crystal & symmetry & system & lab value & method & remark & calculated energy gap [eV] \\
\hline
L12 CrPd3 & - & - & - & DFT-LDA & - & 0.00 \\
ordered Sc0.75Al0.25N & R-3m & biaxial ε∥ = -1%, (0001) plane & - & HSE06 hybrid DFT & - & 1.25 \\
Sc3AsS2Se4 & Cm & ε_[010] = +2.25%, uniaxial & - & rVV10 & - & 0.81 \\
GaAlB2P4 & Amm2 & -3% biaxial strain in the (001) plane, other dimensions held & - & HSE06 hybrid DFT & - & 1.00 \\
LuNbN2 & P6_3/mmc & - & - & r2SCAN meta-GGA & - & 0.32 \\
SnSTe & P63mc & +2% uniaxial strain along [1-100], other dimensions held & - & r²SCAN+D3(BJ) & - & 0.00 \\
TiTa2C2 & Immm & fixed HfTa2C2 cell & - & r²SCAN+SOC & - & 0.00 \\
ZrFeRhGa & F-43m & pressure: 3 GPa & - & HSE06 hybrid DFT & - & 0.87 \\
ThSi2-type YSi2 & I4_1/amd & biaxial ε∥ = +1.5%, (001) plane & unstrained YSi2 (phase not stated): band gap = 0 eV (metallic, no gap) & r2SCAN meta-GGA & - & 0.00 \\
Al5BN6 & P31m & ε_[0001] = +1%, uniaxial & - & DD-RSH-CAM & - & 6.72 \\
Mg6AgGa & I4/mmm & - & - & HSE06 hybrid DFT & - & 0.00 \\
Mo8Pd & I4/mmm & - & - & HISS & - & 0.00 \\
KNaMg2Ge4O10F2 & C2/m & - & - & SOGGA11 & - & 4.26 \\
ScPS2Se2 & C2 & - & - & HSE06 hybrid DFT & - & 1.91 \\
ordered Mg0.25Cd0.75S & R3m & biaxially strained by -4.5% in the (10-10) plane, cell otherwise fixed & - & HISS & - & 3.10 \\
BeZn3Te3S & Cm & - & - & HSE06 hybrid DFT & - & 2.49 \\
ordered Sn0.25Si0.75 & P3m1 & - & - & TASK & - & 0.50 \\
ordered Mg0.5Hg0.5S & R-3m & biaxial ε∥ = +1%, (0001) plane & - & HSE06 hybrid DFT & - & 2.64 \\
Na2MoOBr5 & I4mm & - & - & HSE06 hybrid DFT & not the ground state & 2.47 \\
ZrSn3S7Se & P3m1 & - & - & HSE06 hybrid DFT & - & 1.44 \\
CsMgAgTe2 & Cmme & - & - & HSEsol & - & 2.96 \\
K2NaLiTe2 & P-4m2 & - & - & HSE06 hybrid DFT & - & 3.03 \\
HgSbP & Cm & ε_[010] = +0.8%, uniaxial & - & HSE12s & - & 0.00 \\
Cu2In4SbPSe4 & C222 & - & - & r2SCAN meta-GGA & - & 0.00 \\